[HSE06] MgZrN2 [R-3m], (11-20) surface plane, slab thickness = 8.0 Å: CBM depth below vacuum = 2.60 eV
[PBEsol] Mo2S3Te, sheet (remark: doubtful): CBM depth below vacuum = 4.59 eV
[PBE0@PBE] 2H-SnS2, free-standing 2D crystal, 3 layers thick: CBM depth below vacuum = 4.64 eV; vs experiment: SnS2 (P-3m1): electron affinity = 4.24 eV
[HSE06@PBE] NaInF4 [R-3m], (11-20) surface, 3.9 Å film: CBM depth below vacuum = 3.32 eV
[LDA] WSSe [P-3m1], sheet, 2 layers: CBM depth below vacuum = 3.39 eV
[PBE] 2H-AuAlO2, (10-10) surface plane, slab thickness = 12.7 Å: CBM depth below vacuum = 4.63 eV
[PW91] HfSnO4 [Cmmm], (100) surface, 13.6 Å film: CBM depth below vacuum = 6.04 eV
[RPBE] CdSnAs2 [R-3m], (11-20) surface plane, slab thickness = 4.0 Å: CBM depth below vacuum = 3.74 eV; vs experiment: CdSnAs2 (I-42d): electron affinity = 4.9 eV
[PBE+D3] InGaS2, free-standing 2D crystal (remark: doubtful): CBM depth below vacuum = 4.46 eV
[SCAN] chalcopyrite AgGaS2, (110) surface plane, slab thickness = 4.1 Å: CBM depth below vacuum = 3.69 eV
[PBE] TiSiO4 [P2/c], (001) surface, 8.9 Å film: CBM depth below vacuum = 4.30 eV
[rev-vdW-DF2] Sc2AlN3 [I4/mmm], (110) surface, 8.8 Å film: CBM depth below vacuum = 3.14 eV
[WC] TiO2, film with its surfaces parallel to the (110) planes, roughly 13 angstroms thick: CBM depth below vacuum = 5.28 eV
[r2SCAN] GeBrI [P3m1], free-standing 2D crystal, 2 layers thick (remark: doubtful): CBM depth below vacuum = 3.54 eV
[PBE] Cd2AsBr [P3m1], (11-20) surface plane, slab thickness = 4.2 Å: CBM depth below vacuum = 4.11 eV
[MS2] w-BN, (10-10) surface plane, slab thickness = 13.2 Å: CBM depth below vacuum = 2.28 eV; vs experiment: BN (cubic, F-43m): electron affinity = -0.3 eV